Relaxed structures from a DFT study of the reaction WF6 → WF5* + F* (dissociative adsorption) on bare α-quartz SiO2(0001), closed by siloxane bridges

They can include metastable forms, forms that only their symmetry keeps from distorting, and reference structures, such as a clean host or a free molecule. Many lattices were held, and may come from another functional. Learned potentials proposed many of the starting structures, and made any amorphous part.

A slab (6 F, 14 H, 77 O, 35 Si and 1 W atoms), relaxed in r2SCAN+rVV10 with the first 56 atoms held:
133
Lattice="12.8783 0 0 -6.4392 11.153 0 0 0 25" pbc="T T F"
O 4.898 0.035 6
H 0.004 0.703 6.009
O 0.299 1.628 6
H 8.283 2.296 6.009
O 8.578 3.221 6
H 3.683 3.89 6.009
O 3.978 4.815 6
H -0.916 5.483 6.009
O -0.621 6.408 6
H 7.363 7.076 6.009
O 7.658 8.001 6
H 2.764 8.669 6.009
O 3.058 9.595 6
H -1.836 10.263 6.009
H 6.634 0.006 6.192
H 2.035 1.599 6.192
H 10.314 3.192 6.192
H 5.714 4.786 6.192
H 1.115 6.379 6.192
H -3.484 7.972 6.192
H 4.794 9.565 6.192
O 7.541 0.274 6.441
O 2.942 1.867 6.441
O -1.658 3.46 6.441
O 6.621 5.053 6.441
O 2.022 6.647 6.441
O -2.578 8.24 6.441
O 5.701 9.833 6.441
Si 4.106 0.968 7.098
Si -0.493 2.562 7.098
Si 7.786 4.155 7.098
Si 3.187 5.748 7.098
Si -1.413 7.341 7.098
Si 6.866 8.935 7.098
Si 2.267 10.528 7.098
O 9.677 0.513 7.697
O 5.077 2.107 7.697
O 0.478 3.7 7.697
O 8.757 5.293 7.697
O 4.157 6.887 7.697
O -0.442 8.48 7.697
O -5.042 10.073 7.697
O -0.869 1.538 8.291
O 7.41 3.131 8.291
O 2.81 4.724 8.291
O -1.789 6.317 8.291
O 6.49 7.911 8.291
O 1.891 9.504 8.291
O -2.709 11.097 8.291
Si 10.744 0.739 8.89
Si 6.144 2.333 8.89
Si 1.545 3.926 8.89
Si -3.054 5.519 8.89
Si 5.225 7.113 8.89
Si 0.625 8.706 8.89
Si -3.974 10.299 8.89
O 6.546 0.879 9.453
O 1.946 2.472 9.452
O 10.224 4.066 9.455
O 5.625 5.658 9.451
O 1.025 7.252 9.455
O -3.569 8.845 9.451
O 4.705 10.438 9.454
O 10.155 1.574 10.135
O 5.551 3.165 10.133
O 0.954 4.759 10.135
O -3.645 6.354 10.134
O 4.634 7.946 10.135
O 0.035 9.54 10.135
O -4.564 11.132 10.136
Si 1.863 1.481 10.716
Si 10.142 3.075 10.719
Si 5.541 4.667 10.713
Si 0.942 6.26 10.718
Si -3.655 7.856 10.715
Si 4.622 9.448 10.718
Si 0.023 11.042 10.717
O 7.705 0.247 11.688
O 0.55 1.587 11.666
O 3.108 1.84 11.684
O 8.83 3.18 11.669
O -1.492 3.433 11.688
O 4.227 4.776 11.661
O 6.789 5.02 11.679
O -0.37 6.367 11.669
O 2.186 6.615 11.688
O 7.909 7.97 11.66
O -2.411 8.209 11.686
O 3.308 9.558 11.666
O 5.865 9.804 11.688
O -1.292 11.148 11.665
Si 7.829 0.321 13.304
Si 0.509 1.434 13.291
Si 3.234 1.915 13.3
Si 8.787 3.028 13.294
Si -1.367 3.505 13.304
Si 4.189 4.622 13.287
Si 6.918 5.101 13.294
Si -0.411 6.213 13.295
Si 2.313 6.693 13.303
Si 7.869 7.811 13.285
Si -2.286 8.286 13.302
Si 3.267 9.403 13.292
Si 5.992 9.878 13.304
Si -1.333 10.995 13.291
O 8.862 1.476 13.71
O 4.271 3.07 13.698
O -0.334 4.661 13.71
O 7.953 6.257 13.689
O 3.345 7.85 13.701
O -1.254 9.443 13.704
O -5.853 11.035 13.706
O 3.758 0.497 13.852
O 6.375 0.602 13.935
O -0.839 2.087 13.852
O 1.78 2.196 13.931
O 7.439 3.685 13.853
O 10.058 3.785 13.936
O 2.846 5.278 13.857
O 5.462 5.389 13.917
O -1.758 6.87 13.855
O 0.86 6.97 13.937
O 6.521 8.46 13.853
O -3.74 8.568 13.932
O 1.919 10.056 13.853
O 4.538 10.159 13.936
F 4.672 7.056 16.286
F 4.47 4.465 16.516
F 6.829 5.595 16.494
W 5.287 5.804 17.48
F 3.759 6.017 18.48
F 6.103 7.132 18.456
F 5.894 4.551 18.683

A slab (6 F, 14 H, 77 O, 35 Si and 1 W atoms), relaxed in r2SCAN+rVV10 with the first 56 atoms held:
133
Lattice="12.8783 0 0 -6.4392 11.153 0 0 0 25" pbc="T T F"
O 4.898 0.035 6
H 0.004 0.703 6.009
O 0.299 1.628 6
H 8.283 2.296 6.009
O 8.578 3.221 6
H 3.683 3.89 6.009
O 3.978 4.815 6
H -0.916 5.483 6.009
O -0.621 6.408 6
H 7.363 7.076 6.009
O 7.658 8.001 6
H 2.764 8.669 6.009
O 3.058 9.595 6
H -1.836 10.263 6.009
H 6.634 0.006 6.192
H 2.035 1.599 6.192
H 10.314 3.192 6.192
H 5.714 4.786 6.192
H 1.115 6.379 6.192
H -3.484 7.972 6.192
H 4.794 9.565 6.192
O 7.541 0.274 6.441
O 2.942 1.867 6.441
O -1.658 3.46 6.441
O 6.621 5.053 6.441
O 2.022 6.647 6.441
O -2.578 8.24 6.441
O 5.701 9.833 6.441
Si 4.106 0.968 7.098
Si -0.493 2.562 7.098
Si 7.786 4.155 7.098
Si 3.187 5.748 7.098
Si -1.413 7.341 7.098
Si 6.866 8.935 7.098
Si 2.267 10.528 7.098
O 9.677 0.513 7.697
O 5.077 2.107 7.697
O 0.478 3.7 7.697
O 8.757 5.293 7.697
O 4.157 6.887 7.697
O -0.442 8.48 7.697
O -5.042 10.073 7.697
O -0.869 1.538 8.291
O 7.41 3.131 8.291
O 2.81 4.724 8.291
O -1.789 6.317 8.291
O 6.49 7.911 8.291
O 1.891 9.504 8.291
O -2.709 11.097 8.291
Si 10.744 0.739 8.89
Si 6.144 2.333 8.89
Si 1.545 3.926 8.89
Si -3.054 5.519 8.89
Si 5.225 7.113 8.89
Si 0.625 8.706 8.89
Si -3.974 10.299 8.89
O -3.421 8.861 9.345
O 0.932 7.211 9.393
O 6.548 0.889 9.474
O 1.913 2.462 9.476
O 10.233 4.081 9.483
O 4.677 10.444 9.474
O 5.652 5.7 9.564
O 10.132 1.581 10.122
O 0.95 4.743 10.135
O -3.663 6.378 10.105
O 4.595 7.956 10.106
O 0.051 9.534 10.141
O -4.632 11.085 10.116
O 5.626 3.212 10.173
Si -3.561 7.901 10.616
Si 1.799 1.429 10.708
Si 10.136 3.071 10.729
Si 0.86 6.254 10.679
Si 4.59 9.438 10.724
Si 0.05 11.033 10.726
Si 5.486 4.694 10.819
O 7.979 8.222 11.462
O 4.087 4.772 11.648
O -0.444 6.256 11.648
O 2.085 6.763 11.594
O -2.324 8.189 11.619
O 5.186 0.001 11.682
O 7.747 0.188 11.692
O 0.504 1.51 11.681
O 3.066 1.687 11.669
O 8.81 3.196 11.671
O -1.498 3.372 11.715
O 3.303 9.493 11.71
O 5.83 9.802 11.688
O 6.461 5.134 12.046
Si 8.018 7.852 13.044
O 8.428 6.28 13.095
Si 3.858 4.497 13.234
Si 2.153 6.638 13.206
Si -2.231 8.285 13.241
Si 7.884 0.242 13.309
Si 0.478 1.318 13.306
Si 3.208 1.758 13.28
Si 8.803 2.974 13.295
Si -1.362 3.439 13.332
Si -0.495 6.159 13.282
Si 3.27 9.249 13.325
Si 6.004 9.733 13.295
Si -1.266 10.95 13.302
O 2.378 5.058 13.503
Si 7.252 5.233 13.453
O 4.204 2.974 13.58
O 8.899 1.422 13.687
O 3.284 7.673 13.683
O 6.611 8.285 13.681
O -1.148 9.388 13.659
O -5.892 10.921 13.732
O -0.384 4.629 13.754
O -1.823 6.849 13.834
O -3.692 8.673 13.799
O 3.809 0.399 13.879
O 6.438 0.555 13.95
O -0.84 2.019 13.879
O 1.773 2.039 13.94
O 7.506 3.704 13.879
O 0.745 7.002 13.877
O 1.962 9.985 13.887
O 10.066 3.714 13.963
O 4.575 9.901 14.009
O 4.637 5.263 14.46
F 6.837 5.91 14.82
F 2.742 6.253 16.05
F 3.404 3.77 16.211
W 4.348 5.362 16.318
F 5.176 6.991 16.486
F 5.872 4.424 16.738
F 3.943 5.382 18.12

A slab (6 F, 14 H, 77 O, 35 Si and 1 W atoms), relaxed in r2SCAN+rVV10 with the first 56 atoms held:
133
Lattice="12.8783 0 0 -6.4392 11.153 0 0 0 25" pbc="T T F"
O 4.898 0.035 6
H 0.004 0.703 6.009
O 0.299 1.628 6
H 8.283 2.296 6.009
O 8.578 3.221 6
H 3.683 3.89 6.009
O 3.978 4.815 6
H -0.916 5.483 6.009
O -0.621 6.408 6
H 7.363 7.076 6.009
O 7.658 8.001 6
H 2.764 8.669 6.009
O 3.058 9.595 6
H -1.836 10.263 6.009
H 6.634 0.006 6.192
H 2.035 1.599 6.192
H 10.314 3.192 6.192
H 5.714 4.786 6.192
H 1.115 6.379 6.192
H -3.484 7.972 6.192
H 4.794 9.565 6.192
O 7.541 0.274 6.441
O 2.942 1.867 6.441
O -1.658 3.46 6.441
O 6.621 5.053 6.441
O 2.022 6.647 6.441
O -2.578 8.24 6.441
O 5.701 9.833 6.441
Si 4.106 0.968 7.098
Si -0.493 2.562 7.098
Si 7.786 4.155 7.098
Si 3.187 5.748 7.098
Si -1.413 7.341 7.098
Si 6.866 8.935 7.098
Si 2.267 10.528 7.098
O 9.677 0.513 7.697
O 5.077 2.107 7.697
O 0.478 3.7 7.697
O 8.757 5.293 7.697
O 4.157 6.887 7.697
O -0.442 8.48 7.697
O -5.042 10.073 7.697
O -0.869 1.538 8.291
O 7.41 3.131 8.291
O 2.81 4.724 8.291
O -1.789 6.317 8.291
O 6.49 7.911 8.291
O 1.891 9.504 8.291
O -2.709 11.097 8.291
Si 10.744 0.739 8.89
Si 6.144 2.333 8.89
Si 1.545 3.926 8.89
Si -3.054 5.519 8.89
Si 5.225 7.113 8.89
Si 0.625 8.706 8.89
Si -3.974 10.299 8.89
O 5.627 5.657 9.448
O 6.543 0.878 9.454
O 1.944 2.471 9.452
O 10.227 4.065 9.452
O 1.024 7.252 9.454
O -3.57 8.845 9.452
O 4.703 10.437 9.453
O 10.156 1.573 10.136
O 5.553 3.167 10.135
O 0.956 4.759 10.136
O -3.642 6.354 10.136
O 4.635 7.945 10.136
O 0.033 9.539 10.134
O -4.569 11.131 10.134
Si 1.859 1.48 10.715
Si 10.144 3.076 10.717
Si 5.542 4.67 10.713
Si 0.942 6.261 10.718
Si -3.653 7.856 10.716
Si 4.623 9.447 10.717
Si 0.021 11.04 10.717
O 7.706 0.242 11.685
O 0.546 1.588 11.664
O 3.105 1.832 11.683
O 8.83 3.184 11.663
O -1.492 3.435 11.688
O 4.229 4.783 11.661
O 6.786 5.028 11.682
O -0.371 6.365 11.668
O 2.186 6.621 11.688
O 7.911 7.967 11.662
O -2.409 8.214 11.687
O 3.31 9.553 11.667
O 5.867 9.807 11.686
O -1.289 11.149 11.67
Si 7.835 0.318 13.3
Si 0.507 1.435 13.29
Si 3.232 1.912 13.298
Si 8.788 3.024 13.288
Si -1.369 3.507 13.305
Si 4.188 4.623 13.286
Si 6.914 5.101 13.297
Si -0.413 6.214 13.294
Si 2.312 6.693 13.304
Si 7.869 7.808 13.287
Si -2.286 8.289 13.303
Si 3.269 9.4 13.292
Si 5.993 9.878 13.301
Si -1.329 10.997 13.295
O 8.871 1.472 13.696
O 4.265 3.07 13.689
O -0.338 4.663 13.711
O 7.952 6.254 13.693
O 3.345 7.848 13.708
O -1.254 9.444 13.709
O -5.853 11.035 13.705
O 7.436 3.677 13.841
O 6.52 8.46 13.849
O 3.763 0.5 13.856
O 6.383 0.601 13.938
O -0.84 2.089 13.853
O 1.779 2.194 13.93
O 10.055 3.786 13.935
O 2.841 5.276 13.852
O 5.461 5.377 13.933
O -1.76 6.871 13.854
O 0.858 6.973 13.936
O -3.741 8.568 13.932
O 1.921 10.054 13.853
O 4.54 10.158 13.934
F 5.668 3.003 16.252
F 7.287 5.062 16.417
F 8.23 2.634 16.518
W 6.944 3.572 17.445
F 5.653 4.517 18.352
F 6.617 2.101 18.497
F 8.214 4.129 18.653

A slab (6 F, 14 H, 77 O, 35 Si and 1 W atoms), relaxed in r2SCAN+rVV10 with the first 56 atoms held:
133
Lattice="12.8783 0 0 -6.4392 11.153 0 0 0 25" pbc="T T F"
O 4.898 0.035 6
H 0.004 0.703 6.009
O 0.299 1.628 6
H 8.283 2.296 6.009
O 8.578 3.221 6
H 3.683 3.89 6.009
O 3.978 4.815 6
H -0.916 5.483 6.009
O -0.621 6.408 6
H 7.363 7.076 6.009
O 7.658 8.001 6
H 2.764 8.669 6.009
O 3.058 9.595 6
H -1.836 10.263 6.009
H 6.634 0.006 6.192
H 2.035 1.599 6.192
H 10.314 3.192 6.192
H 5.714 4.786 6.192
H 1.115 6.379 6.192
H -3.484 7.972 6.192
H 4.794 9.565 6.192
O 7.541 0.274 6.441
O 2.942 1.867 6.441
O -1.658 3.46 6.441
O 6.621 5.053 6.441
O 2.022 6.647 6.441
O -2.578 8.24 6.441
O 5.701 9.833 6.441
Si 4.106 0.968 7.098
Si -0.493 2.562 7.098
Si 7.786 4.155 7.098
Si 3.187 5.748 7.098
Si -1.413 7.341 7.098
Si 6.866 8.935 7.098
Si 2.267 10.528 7.098
O 9.677 0.513 7.697
O 5.077 2.107 7.697
O 0.478 3.7 7.697
O 8.757 5.293 7.697
O 4.157 6.887 7.697
O -0.442 8.48 7.697
O -5.042 10.073 7.697
O -0.869 1.538 8.291
O 7.41 3.131 8.291
O 2.81 4.724 8.291
O -1.789 6.317 8.291
O 6.49 7.911 8.291
O 1.891 9.504 8.291
O -2.709 11.097 8.291
Si 10.744 0.739 8.89
Si 6.144 2.333 8.89
Si 1.545 3.926 8.89
Si -3.054 5.519 8.89
Si 5.225 7.113 8.89
Si 0.625 8.706 8.89
Si -3.974 10.299 8.89
O 10.227 4.064 9.45
O 5.623 5.657 9.45
O 6.544 0.877 9.45
O 1.945 2.471 9.452
O 1.023 7.251 9.454
O -3.577 8.843 9.451
O 4.705 10.438 9.453
O 10.157 1.573 10.137
O 5.56 3.167 10.138
O 0.955 4.759 10.136
O -3.645 6.351 10.135
O 4.635 7.945 10.136
O 0.034 9.539 10.135
O -4.563 11.133 10.136
Si 1.862 1.482 10.717
Si 10.144 3.076 10.715
Si 5.544 4.67 10.717
Si 0.941 6.261 10.718
Si -3.659 7.853 10.715
Si 4.622 9.448 10.717
Si 0.021 11.041 10.715
O 7.704 0.247 11.684
O 0.547 1.588 11.664
O 3.104 1.843 11.687
O 8.828 3.183 11.659
O -1.493 3.438 11.687
O 4.23 4.773 11.667
O 6.786 5.042 11.683
O -0.372 6.365 11.668
O 2.185 6.619 11.687
O 7.905 7.955 11.664
O -2.412 8.211 11.68
O 3.308 9.555 11.664
O 5.866 9.805 11.687
O -1.293 11.151 11.662
Si 7.829 0.321 13.3
Si 0.504 1.437 13.29
Si 3.229 1.915 13.302
Si 8.782 3.028 13.285
Si -1.373 3.51 13.303
Si 4.186 4.621 13.292
Si 6.91 5.103 13.3
Si -0.416 6.216 13.294
Si 2.31 6.694 13.303
Si 7.866 7.811 13.29
Si -2.288 8.29 13.296
Si 3.265 9.402 13.29
Si 5.989 9.882 13.303
Si -1.334 10.997 13.288
O 8.864 1.477 13.701
O 4.262 3.07 13.71
O -0.342 4.665 13.713
O 7.939 6.26 13.718
O 3.342 7.85 13.706
O -1.253 9.445 13.7
O -5.858 11.039 13.708
O 7.428 3.677 13.833
O 3.757 0.497 13.85
O 6.376 0.604 13.93
O -0.845 2.092 13.851
O 1.775 2.195 13.932
O 10.05 3.789 13.931
O 2.838 5.276 13.852
O 5.457 5.379 13.935
O -1.764 6.873 13.852
O 0.856 6.974 13.935
O 6.52 8.466 13.854
O -3.742 8.579 13.919
O 1.917 10.056 13.85
O 4.535 10.16 13.934
F 7.959 4.864 16.481
F 6.247 6.819 16.524
F -4.084 7.333 16.57
W 7.656 6.305 17.586
F 6.521 5.278 18.606
F 9.074 5.792 18.639
F 7.347 7.74 18.693

A slab (6 F, 14 H, 77 O, 35 Si and 1 W atoms), relaxed in r2SCAN+rVV10 with the first 56 atoms held:
133
Lattice="12.8783 0 0 -6.4392 11.153 0 0 0 25" pbc="T T F"
O 4.898 0.035 6
H 0.004 0.703 6.009
O 0.299 1.628 6
H 8.283 2.296 6.009
O 8.578 3.221 6
H 3.683 3.89 6.009
O 3.978 4.815 6
H -0.916 5.483 6.009
O -0.621 6.408 6
H 7.363 7.076 6.009
O 7.658 8.001 6
H 2.764 8.669 6.009
O 3.058 9.595 6
H -1.836 10.263 6.009
H 6.634 0.006 6.192
H 2.035 1.599 6.192
H 10.314 3.192 6.192
H 5.714 4.786 6.192
H 1.115 6.379 6.192
H -3.484 7.972 6.192
H 4.794 9.565 6.192
O 7.541 0.274 6.441
O 2.942 1.867 6.441
O -1.658 3.46 6.441
O 6.621 5.053 6.441
O 2.022 6.647 6.441
O -2.578 8.24 6.441
O 5.701 9.833 6.441
Si 4.106 0.968 7.098
Si -0.493 2.562 7.098
Si 7.786 4.155 7.098
Si 3.187 5.748 7.098
Si -1.413 7.341 7.098
Si 6.866 8.935 7.098
Si 2.267 10.528 7.098
O 9.677 0.513 7.697
O 5.077 2.107 7.697
O 0.478 3.7 7.697
O 8.757 5.293 7.697
O 4.157 6.887 7.697
O -0.442 8.48 7.697
O -5.042 10.073 7.697
O -0.869 1.538 8.291
O 7.41 3.131 8.291
O 2.81 4.724 8.291
O -1.789 6.317 8.291
O 6.49 7.911 8.291
O 1.891 9.504 8.291
O -2.709 11.097 8.291
Si 10.744 0.739 8.89
Si 6.144 2.333 8.89
Si 1.545 3.926 8.89
Si -3.054 5.519 8.89
Si 5.225 7.113 8.89
Si 0.625 8.706 8.89
Si -3.974 10.299 8.89
O 5.625 5.657 9.45
O 6.547 0.879 9.453
O 1.943 2.471 9.453
O 10.224 4.066 9.457
O 1.024 7.252 9.456
O -3.567 8.846 9.45
O 4.707 10.438 9.453
O 10.155 1.573 10.136
O 5.549 3.164 10.132
O 0.953 4.759 10.135
O -3.647 6.354 10.134
O 4.636 7.946 10.136
O 0.036 9.54 10.135
O -4.563 11.132 10.136
Si 1.863 1.481 10.717
Si 10.143 3.074 10.72
Si 5.541 4.667 10.712
Si 0.942 6.26 10.719
Si -3.654 7.857 10.714
Si 4.623 9.449 10.717
Si 0.024 11.042 10.716
O 7.706 0.249 11.687
O 0.551 1.584 11.668
O 3.108 1.842 11.684
O 8.831 3.178 11.67
O -1.49 3.431 11.688
O 4.23 4.777 11.662
O 6.791 5.017 11.676
O -0.37 6.367 11.67
O 2.187 6.613 11.687
O 7.909 7.975 11.658
O -2.41 8.206 11.686
O 3.309 9.561 11.664
O 5.865 9.808 11.689
O -1.291 11.148 11.663
Si 7.83 0.32 13.304
Si 0.511 1.433 13.294
Si 3.236 1.916 13.299
Si 8.788 3.027 13.296
Si -1.365 3.504 13.304
Si 4.193 4.623 13.287
Si 6.922 5.102 13.29
Si -0.41 6.213 13.296
Si 2.315 6.692 13.303
Si 7.87 7.812 13.283
Si -2.285 8.285 13.301
Si 3.267 9.403 13.289
Si 5.991 9.878 13.305
Si -1.333 10.995 13.288
O 8.861 1.476 13.712
O 4.273 3.07 13.698
O -0.334 4.661 13.71
O 7.96 6.257 13.679
O 3.346 7.851 13.695
O -1.253 9.443 13.702
O -5.854 11.033 13.711
O 3.758 0.495 13.848
O 6.52 8.457 13.85
O 6.375 0.601 13.933
O -0.836 2.087 13.855
O 1.782 2.195 13.932
O 7.442 3.688 13.856
O 10.06 3.783 13.938
O 2.85 5.278 13.858
O 5.466 5.392 13.915
O -1.757 6.87 13.857
O 0.863 6.968 13.939
O -3.739 8.57 13.93
O 1.919 10.056 13.852
O 4.538 10.157 13.937
F 4.391 7.124 16.371
F 4.61 4.537 16.55
F 6.762 6.034 16.47
W 5.247 5.968 17.516
F 5.864 7.398 18.494
F 3.749 5.903 18.58
F 6.107 4.811 18.658

A slab (6 F, 14 H, 77 O, 35 Si and 1 W atoms), relaxed in r2SCAN+rVV10 with the first 56 atoms held:
133
Lattice="12.8783 0 0 -6.4392 11.153 0 0 0 25" pbc="T T F"
O 4.898 0.035 6
H 0.004 0.703 6.009
O 0.299 1.628 6
H 8.283 2.296 6.009
O 8.578 3.222 6
H 3.683 3.89 6.009
O 3.978 4.815 6
H -0.916 5.483 6.009
O -0.621 6.408 6
H 7.363 7.076 6.009
O 7.658 8.001 6
H 2.764 8.669 6.009
O 3.058 9.595 6
H -1.836 10.263 6.009
H 6.634 0.006 6.192
H 2.035 1.599 6.192
H 10.314 3.192 6.192
H 5.714 4.786 6.192
H 1.115 6.379 6.192
H -3.484 7.972 6.192
H 4.794 9.565 6.192
O 7.541 0.274 6.441
O 2.942 1.867 6.441
O -1.658 3.46 6.441
O 6.621 5.054 6.441
O 2.022 6.647 6.441
O -2.578 8.24 6.441
O 5.701 9.833 6.441
Si 4.106 0.968 7.098
Si -0.493 2.562 7.098
Si 7.786 4.155 7.098
Si 3.186 5.748 7.098
Si -1.413 7.342 7.098
Si 6.866 8.935 7.098
Si 2.267 10.528 7.098
O 9.677 0.514 7.697
O 5.077 2.107 7.697
O 0.478 3.7 7.697
O 8.757 5.293 7.697
O 4.157 6.887 7.697
O -0.442 8.48 7.697
O -5.042 10.073 7.697
O -0.869 1.538 8.291
O 7.41 3.131 8.291
O 2.81 4.724 8.291
O -1.789 6.317 8.291
O 6.49 7.911 8.291
O 1.891 9.504 8.291
O -2.709 11.097 8.291
Si 10.744 0.739 8.89
Si 6.144 2.333 8.89
Si 1.545 3.926 8.89
Si -3.054 5.519 8.89
Si 5.224 7.113 8.89
Si 0.625 8.706 8.89
Si -3.974 10.299 8.89
O -3.57 8.844 9.449
O 6.547 0.88 9.454
O 1.945 2.472 9.454
O 10.222 4.064 9.455
O 5.622 5.658 9.453
O 1.029 7.252 9.452
O 4.705 10.438 9.454
O 10.15 1.572 10.134
O 5.548 3.165 10.133
O 0.957 4.761 10.136
O -3.645 6.353 10.135
O 4.635 7.946 10.137
O 0.037 9.54 10.137
O -4.562 11.132 10.137
Si 1.865 1.481 10.718
Si 10.139 3.073 10.718
Si 5.537 4.666 10.716
Si 0.946 6.263 10.717
Si -3.655 7.856 10.714
Si 4.622 9.448 10.718
Si 0.025 11.042 10.718
O 7.708 0.248 11.689
O 0.552 1.586 11.668
O 3.109 1.839 11.687
O 8.83 3.182 11.671
O -1.492 3.426 11.684
O 4.225 4.774 11.666
O 6.784 5.017 11.683
O -0.369 6.374 11.662
O 2.188 6.62 11.689
O 7.908 7.971 11.659
O -2.413 8.214 11.685
O 3.309 9.553 11.668
O 5.865 9.81 11.687
O -1.288 11.149 11.666
Si 7.832 0.323 13.305
Si 0.511 1.433 13.294
Si 3.235 1.911 13.303
Si 8.791 3.031 13.297
Si -1.362 3.504 13.298
Si 4.186 4.621 13.292
Si 6.912 5.098 13.298
Si -0.41 6.212 13.287
Si 2.311 6.693 13.306
Si 7.866 7.809 13.284
Si -2.286 8.285 13.301
Si 3.267 9.402 13.294
Si 5.991 9.88 13.303
Si -1.331 10.992 13.292
O 8.865 1.479 13.711
O 4.266 3.069 13.707
O -0.324 4.658 13.689
O 7.945 6.256 13.687
O 3.342 7.85 13.712
O -1.25 9.439 13.701
O -5.853 11.034 13.709
O -1.763 6.861 13.843
O 6.519 8.461 13.849
O 3.76 0.493 13.852
O 6.378 0.599 13.935
O -0.838 2.088 13.854
O 1.781 2.191 13.936
O 7.444 3.687 13.858
O 10.065 3.789 13.936
O 2.84 5.276 13.856
O 5.458 5.381 13.93
O 0.856 6.973 13.935
O -3.741 8.562 13.934
O 1.92 10.058 13.855
O 4.538 10.159 13.936
F 9.348 6.075 16.265
F -0.948 5.726 16.444
F -1.949 8.136 16.509
W -2.227 6.581 17.457
F -2.499 5.031 18.408
F -3.495 7.43 18.483
F -0.931 7.085 18.661

A slab (6 F, 14 H, 77 O, 35 Si and 1 W atoms), relaxed in r2SCAN+rVV10 with the first 56 atoms held:
133
Lattice="12.8783 0 0 -6.4392 11.153 0 0 0 25" pbc="T T F"
O 4.898 0.035 6
H 0.004 0.703 6.009
O 0.299 1.628 6
H 8.283 2.296 6.009
O 8.578 3.221 6
H 3.683 3.89 6.009
O 3.978 4.815 6
H -0.916 5.483 6.009
O -0.621 6.408 6
H 7.363 7.076 6.009
O 7.658 8.001 6
H 2.764 8.669 6.009
O 3.058 9.595 6
H -1.836 10.263 6.009
H 6.634 0.006 6.192
H 2.035 1.599 6.192
H 10.314 3.192 6.192
H 5.714 4.786 6.192
H 1.115 6.379 6.192
H -3.484 7.972 6.192
H 4.794 9.565 6.192
O 7.541 0.274 6.441
O 2.942 1.867 6.441
O -1.658 3.46 6.441
O 6.621 5.053 6.441
O 2.022 6.647 6.441
O -2.578 8.24 6.441
O 5.701 9.833 6.441
Si 4.106 0.968 7.098
Si -0.493 2.562 7.098
Si 7.786 4.155 7.098
Si 3.187 5.748 7.098
Si -1.413 7.341 7.098
Si 6.866 8.935 7.098
Si 2.267 10.528 7.098
O 9.677 0.513 7.697
O 5.077 2.107 7.697
O 0.478 3.7 7.697
O 8.757 5.293 7.697
O 4.157 6.887 7.697
O -0.442 8.48 7.697
O -5.042 10.073 7.697
O -0.869 1.538 8.291
O 7.41 3.131 8.291
O 2.81 4.724 8.291
O -1.789 6.317 8.291
O 6.49 7.911 8.291
O 1.891 9.504 8.291
O -2.709 11.097 8.291
Si 10.744 0.739 8.89
Si 6.144 2.333 8.89
Si 1.545 3.926 8.89
Si -3.054 5.519 8.89
Si 5.225 7.113 8.89
Si 0.625 8.706 8.89
Si -3.974 10.299 8.89
O 6.545 0.878 9.454
O 1.944 2.472 9.454
O 10.223 4.064 9.453
O 5.628 5.659 9.451
O 1.029 7.251 9.45
O -3.574 8.845 9.452
O 4.708 10.439 9.454
O 10.147 1.571 10.132
O 5.555 3.167 10.135
O 0.955 4.76 10.135
O -3.644 6.352 10.136
O 4.638 7.947 10.136
O 0.037 9.538 10.137
O -4.566 11.132 10.135
Si 1.862 1.481 10.717
Si 10.137 3.072 10.715
Si 5.544 4.67 10.716
Si 0.944 6.263 10.715
Si -3.656 7.855 10.716
Si 4.625 9.45 10.718
Si 0.024 11.041 10.717
O 7.708 0.245 11.686
O 0.552 1.588 11.67
O 3.108 1.834 11.685
O 8.825 3.181 11.665
O -1.495 3.421 11.683
O 4.23 4.779 11.662
O 6.787 5.027 11.687
O -0.371 6.377 11.66
O 2.186 6.622 11.686
O 7.909 7.96 11.664
O -2.413 8.214 11.685
O 3.312 9.556 11.666
O 5.869 9.809 11.687
O -1.289 11.147 11.666
Si 7.834 0.319 13.303
Si 0.513 1.438 13.297
Si 3.237 1.911 13.3
Si 8.786 3.028 13.29
Si -1.368 3.504 13.297
Si 4.19 4.618 13.287
Si 6.912 5.101 13.303
Si -0.412 6.216 13.285
Si 2.313 6.693 13.302
Si 7.868 7.809 13.29
Si -2.286 8.287 13.301
Si 3.27 9.4 13.291
Si 5.994 9.882 13.304
Si -1.329 10.993 13.292
O 8.865 1.476 13.705
O 4.274 3.065 13.693
O -0.335 4.662 13.687
O 7.944 6.257 13.707
O 3.347 7.847 13.703
O -1.252 9.441 13.705
O -5.853 11.038 13.711
O 2.838 5.269 13.844
O -1.759 6.869 13.85
O 3.761 0.493 13.853
O 6.38 0.599 13.934
O -0.834 2.093 13.857
O 1.786 2.195 13.938
O 7.44 3.684 13.854
O 10.058 3.787 13.929
O 5.457 5.381 13.934
O 0.859 6.968 13.935
O 6.521 8.464 13.851
O -3.74 8.567 13.933
O 1.922 10.055 13.853
O 4.539 10.159 13.935
F 1.048 4.531 16.284
F 3.628 4.144 16.453
F 2.662 6.571 16.482
W 2.368 5.036 17.457
F 2.079 3.507 18.437
F 1.118 5.919 18.476
F 3.684 5.54 18.64
